A Zn-on-Al substitution (site 2 of 2) in trigonal indium aluminum arsenide InAl2As3 (space group No. 156) (1 of 8 replaced) was studied in PBEsol, where its cell length a equals 4.092 Å, its unit cell dimension c equals 10.12 Å, its ⟨d⟩ from the doped site to its 4 NNs equals 2.457 Å and its relative change in volume per atom equals -0.571 %.

Within PBE, monoclinic cobalt palladium germanide Co3PdGe4 (space group No. 12) is found to have a cell length a of 11.83 Å, a unit-cell parameter b of 3.845 Å, a unit cell dimension c of 5.102 Å, a mass per unit volume of 8.395 g/cc, a ⟨dNN⟩ of 2.435 Å and an interaxial angle β in the conventional cell of 101.9 °.

rhombohedral GeSiC2 (space group No. 160) was studied in PBE, where its cell length a equals 3.183 Å and its unit cell dimension c equals 15.60 Å.

Experimentally, PtNi3 (Pm-3m) has a = 3.65 Å (L1_2). L12 PtNi3 (space group Pm-3m) was studied in PBE, where its cell length a equals 3.653 Å, its mass per unit volume equals 12.64 g/cc, its ⟨dNN⟩ equals 2.583 Å and its closest atom–atom distance equals 2.583 Å.

Within PBEsol, an O-on-N substitution in cubic trigermanium tetranitride (space group No. 220) (1 of 16 replaced) is found to have a cell length a of 6.848 Å, a ⟨d⟩ from the doped site to its 3 NNs of 1.932 Å and a relative change in volume per atom of 1.780 %.

Ga2AlPAs2 (space group P3m1) was studied in PBE, where its cell length a equals 4.005 Å, its unit cell dimension c equals 9.800 Å, its mass per unit volume equals 4.237 g/cc, its ⟨dNN⟩ equals 2.432 Å and its closest atom–atom distance equals 2.385 Å.

A Ga-on-Si substitution (site 3 of 9) in monoclinic GeSi9C2 (space group No. 6) (1 of 18 replaced) was studied in PBEsol, where its cell length a equals 6.337 Å, its unit-cell parameter b equals 3.511 Å, its unit cell dimension c equals 8.844 Å and its relative change in volume per atom equals 0.679 %.

A Cr-on-Bi substitution (site 1 of 2) in orthorhombic dibismuth triselenide (space group No. 62) (dopant: Cr, 6.25%) was studied in PBE+D3(BJ), where its cell length a equals 11.62 Å, its unit-cell parameter b equals 4.084 Å, its unit cell dimension c equals 11.43 Å, its ⟨d⟩ from the doped site to its 7 NNs equals 2.863 Å and its relative change in volume per atom equals -1.215 %.

rhombohedral In2PAs (space group No. 166) was studied in r²SCAN, where its cell length a equals 3.934 Å and its unit cell dimension c equals 19.58 Å.

Within r²SCAN, cubic barium tin titanium oxide Ba2SnTiO6 (space group No. 225) is found to have a cell length a of 8.132 Å.

hexagonal hafnium niobium aluminum carbide HfNbAlC (space group No. 187) was studied in PBE, where its cell length a equals 3.177 Å and its unit cell dimension c equals 28.50 Å.

As measured, MgF2 (tetragonal, P42/mnm) has a density of 3.177 g/cm³ (single crystal, 298 K). Within PBE, PdF2-type magnesium difluoride is found to have a cell length a of 5.011 Å, a mass per unit volume of 3.289 g/cc, a ⟨dNN⟩ of 2.047 Å and a closest atom–atom distance of 2.047 Å.